DFT results

Q: What does G0W0 from r2SCAN (with r2SCAN's spin-orbit coupling added) give for cinnabar-type HgSe?
A: The computed excess of the least direct gap over the band gap by G0W0 with spin-orbit coupling is 0.05 eV.

Q: What does r²SCAN give for monoclinic Ti₄Zn₂O (space group C2/m)?
A: The density is 5.67 g/cm³, the energy above competing phases is 41 meV/atom, the cohesive energy is 4.47 eV/atom and the states at Fermi level is 0.74 per eV per atom.